Calculated properties

tetragonal Al₂CuMnPt₂Ti₂ (space group P-4m2), Ge(Al), 1 out of 8 by rev-vdW-DF2 (remark: doubtful: it includes the strain energy of another functional's geometry) → substitution energy E_sub 1.43 eV